MgTl2MnF6 in Fm-3m, S substituting for F, 1 in 18 by DFT (r2SCAN) → doped-site bond distance d_avg, averaged over the 2 nearest neighbours 2.508 Å, ΔV_atom/V_atom 3.487 %
FeCoSi in Pnma, Ir substituting for Co, 12.5% Ir by rev-vdW-DF2 → DOS within ~0.4 eV of E_F 1.140 states/eV per atom, spin polarization P close to the Fermi level -16.76 %, net magnetic moment of the simulation cell (spin only) 5.434 μB, maximum local spin moment 1.246 μB
ZrNiAuAl in P-6m2, neutral Au-on-Al antisite, 32-atom cell, from the pure elements by DFT (PBEsol) → formation enthalpy 1.1 eV
brownmillerite Sr2In2O5, substitutional P impurity at the O site (site 1 of 3), 1 of 20 replaced by hybrid DFT (HSE06) → calculated gap between the highest occupied and lowest unoccupied levels 1.322 eV, net magnetic moment of the simulation cell (spin only) 1 μB, maximum local spin moment 0.374 μB
Au3Ag2In4 in P3m1, (11-20) facet, film thickness 6.7 Å by hybrid DFT (HSE06) (remark: doubtful: it includes the strain energy of another functional's geometry) → specific surface energy 0.7 J m-2
K5SrNa2Ag4As4 in P1, close pair by vdW-DF-C09 (remark: doubtful: it includes the strain energy of another functional's geometry) → energy of the pair relative to the two isolated defects -0.059 eV
SrAu4Zn6 in P-6m2, substitutional Cd impurity at the Au site (9-fold site), 25% Cd-doped by DFT (r2SCAN) → DOS within ~0.4 eV of E_F 0.337 states/eV per atom
Ba2AlTaO6 in Fm-3m, Nb substituting for Ta, 1 in 4 by optB88-vdW → calculated width of the largest electronic gap close to E_F 3.216 eV, calculated gap between the highest occupied and lowest unoccupied levels 3.216 eV